Computed values

With optPBE-vdW, we obtain for Lu2Ni2In(100) surface [P4/mbm] (slab thickness = 10.8 Å) (remark: doubtful: it includes the strain energy of another functional's geometry) a γ_surf of 1.44 J m-2.
With r2SCAN, we obtain for Ta2WMo6(001) surface [C2/m] (slab thickness = 9.8 Å) a γ_surf of 3.37 J m-2.